H at an interstitial site in a-InGaZnO4, 168-atom sample no. 2
functional: HISS + transition-state theory with r2SCAN prefactors
remark: a learned potential made the glass; the activation energy is too high, to judge by measurements
E_a of defect diffusion in charge state +1, 100–400 °C: 1.15 eV
log10 of the diffusion pre-exponential factor D_0 in cm²/s, charge state +1, 100 to 400 °C: -1.6

interstitial H in amorphous In-Zn oxide (In:Zn = 5:1), 174-atom sample no. 6
functional: HSE06 + transition-state theory with r2SCAN prefactors
remark: a learned potential made the glass; the activation energy is too high, to judge by measurements
E_a of defect diffusion in charge state +1, 100–400 °C: 1.27 eV
log10 of the diffusion pre-exponential factor D_0 in cm²/s, charge state +1, 100 to 400 °C: -1.1